DFT results

Q: What does LAK on r2SCAN geometries give for a metal with a share of the trapped electrons at interstitial H (charge -1; with two electrons trapped on metals) in amorphous phase of In-Ga-Zn-O with 5:1:6 cation stoichiometry (remark: such values missed their lab check; a learned potential made the glass; most sites may ionize in a larger cell; some sites aren't minima in HSE06; most sites include a lasting rearrangement of the glass; most sites are probably less stable than at charge +1)?
A: The absolute ⁶⁷Zn C_Q (mean of 12 sites where that metal is Zn) is 17.5 MHz, the lower end of the range of ⁶⁷Zn C_Q magnitudes across 12 sites occupied by zinc is 10.1 MHz, the largest absolute ⁶⁷Zn quadrupole coupling constant C_Q among 12 sites occupied by Zn is 23.7 MHz and the variability (1 SD) in the magnitude of the ⁶⁷Zn QCC (C_Q) across 12 Zn-occupied sites is 4.4 MHz.